[vdW-DF3-opt1] BMg [R-3m, #166]: density of states within about 0.2 eV of the Fermi energy = 0.227 states/eV per atom, average Fermi velocity = 7.002 10⁵ m/s
[HSE06 hybrid DFT] Al₂As₃Ga₄P₃ [Pm, #6], aluminum-site lead (next to 2 As and 2 P), 1 in 4: theoretical largest Eg near the Fermi energy = 0.620 eV, theoretical occupied-unoccupied gap = 0.000 eV